DFT results

compound  system  theory  remark  result
gas-phase reaction PH2(SiH3) → PH2 + SiH3  -  PBE0-D3(BJ)  -  DH_298 (bond dissociation enthalpy) 292.3 kJ/mol; entropy change of the reaction at 298 K and 1 bar 150 J/(mol K)
aminated monoclinic HfO2(001), with 3.8 bridging NH2 and 3.8 bridging OH per nm²  reaction N-H* + HfCl4 → N-HfCl3* + HCl (first ligand exchange), 1.06 nm² cell  ωB97M-V//r2SCAN+rVV10  not checked against measurements  energy of adsorption before reaction, with negative values for bound states -2.60 eV; reaction energy ΔE, separated reactants → separated products, at the most favorable site found -1.18 eV
self-trapped holes (a peroxide at charge +2) in amorphous In-Zn oxide (In:Zn = 1:2)  on atoms within a few Å of an O site at the top of the valence band, originally bonded to Zn at 1.89 Å, Zn at 2.00 Å, In at 2.17 Å, In at 2.51 Å  DD-PBE0  a learned potential made the glass; not checked against measurements, and a related check on crystals missed; a single hole may be bound too weakly; one site in one model  donor level (1+/0) below Ec 2.01 eV; donor level (1+/0) above Ev 0.68 eV
8-formula-unit SrTiO3 perovskite supercell with 5 Ca substituted for Sr  one quasi-random cell, stress-free, space group Pm, pseudocubic axes a ≤ b ≤ c  r2SCAN+rVV10  not checked against measurements; the perovskite cell's tilts and polarity may come from its cation order  mean bridging-anion bond angle between neighbouring octahedra 159.3 degrees; maximum deviation of the cell angles from 90° 0.3 degrees
amorphous Ta2O5 with 4.7 OH per nm²  tetrakis(tert-butoxo)hafnium adsorbed, 1.27 nm² cell  transition-state theory on HSE06-D3(BJ)//r2SCAN+rVV10  not checked against measurements; crowded by its periodic images; one patch of a glass that a learned potential made; the slab has a lower form  activation energy for molecular desorption from the Arrhenius equation at 250 °C 2.39 eV; decadic logarithm of the molecular desorption rate constant in s⁻¹ at 150 °C -6.5; decadic logarithm of the molecular desorption rate constant in s⁻¹ at 250 °C -1.0; decadic logarithm of the molecular desorption rate constant in s⁻¹ at 350 °C 2.7; decadic logarithm of the molecular desorption rate constant in s⁻¹ at 450 °C 5.3
gaseous Ru(dmp)2  dmp: 3-dimethylaminopropyl  ωB97M-V//PBE0-D3(BJ)  -  spin multiplicity of the ground state 1
dissociative ionization of gaseous RuH(PF3) by electron impact to give RuH + PF3⁺ + 2 e⁻  -  B2GP-PLYP-D3(BJ)//ωB97X-D3(BJ)  not checked against measurements  thermodynamic threshold energy at 0 K 13.49 eV
ZrO2:Si (6.25 cat%) in the monoclinic P21/c phase  stress-free, one quasi-random Zr30Si2O64 cell  DFT (LDA)  not checked against measurements  shortest pseudocubic lattice parameter 5.107 Å; intermediate pseudocubic lattice parameter 5.118 Å; longest edge of the pseudocubic cell 5.298 Å
amorphous-phase InGaZnO4  O atom (bonded to 3 In and 1 Zn; 2.81 Å from the defect) at an O vacancy holding two H (charge 0; as two H on metals; the missing O was bonded to 3 In and 1 Zn; nearest metals In at 1.8 Å, Zn at 2.0 Å, In at 2.2 Å, In at 2.6 Å and Ga at 3.5 Å)  DFT-r2SCAN  such values missed their lab check; a learned potential made the glass; includes a lasting rearrangement of the glass; the sign means little, as η is near 1  ¹⁷O QCC (C_Q) 2.26 MHz; quadrupolar asymmetry 0.98
gaseous RuBr⁺  quintet, cation of: ruthenium monobromide  ωB97X-D3(BJ)  -  distance between the ruthenium and bromine atoms 2.267 Å
densified amorphous SiO2  one NH3 molecule, at one cell's bottleneck, in a ring of 6 Si and 6 O atoms, centred 2.05 Å from the nearest atom of the undisturbed glass, closest contact H to O 1.70 Å  transition-state theory on r2SCAN+rVV10  not checked against measurements; the glass is a bond-switching model; a lower path may be missing; uncertain by an order of magnitude or more; a real film may be far more permeable  log10 of that cell's dilute-gas permeability in mol/(m s Pa) at 200 °C -36.6; log10 of that cell's dilute-gas permeability in mol/(m s Pa) at 400 °C -30.6; log10 of that cell's dilute-gas permeability in mol/(m s Pa) at 900 °C -24.4
La on Zr's site in a stack of monoclinic ZrO2(010) between TiN(001) electrodes with 5.5 more O per nm²  2.8 Å from the electrode's outer plane at interface 1, at a site bonded to 7 O, 9.2×10¹³ per cm²  DFT-r2SCAN  one site in one model; includes a wider rearrangement of the stack; not checked against measurements  ΔEf at the electrode Fermi energy (reference states: dhcp-La, hcp-Zr) 0.74 eV
adsorbed AlF3 on bare Cu(111)  coverage 1.14 per nm², intact  r2SCAN+rVV10  -  net QTAIM charge of the adsorbate -0.12 e; work function change upon adsorption 0.86 eV
β-Si3N4(10-10) terminated with 4.5 NH2 and 4.5 NH groups per nm²  reaction NH2* + HCOOH → O2CH* + NH3 (surface group's replacement), 1.32 nm² cell  RPBE//r2SCAN+rVV10  not checked against measurements  energy of adsorption before reaction, with negative values for bound states -0.28 eV; ΔE_rxn from the separated reactants to the separated products -0.28 eV; reaction energy ΔE, separated reactants → adsorbed products (before desorption) -0.32 eV; energy cost of desorbing the gaseous product from the surface 0.04 eV
MoF4 on (110)-oriented tetragonal MoSi2 with a mixed Mo/Si terminating layer  -  optB88-vdW//rev-vdW-DF2  the same calculation in rev-vdW-DF2 missed its lab check on binding energies  harmonic-oscillator adsorption free energy at 10 Pa, 200 °C -2.55 eV; harmonic-oscillator adsorption free energy at 10 Pa, 300 °C -2.25 eV; harmonic-oscillator adsorption free energy at 10 Pa, 400 °C -1.95 eV
gas-phase ion-pair dissociation e⁻ + V(O)H2 → VH2⁺ (rearranged) + O⁻ + e⁻  -  PBE0-D3(BJ)//ωB97X-D3(BJ)  not checked against measurements  thermodynamic threshold energy at 0 K 11.41 eV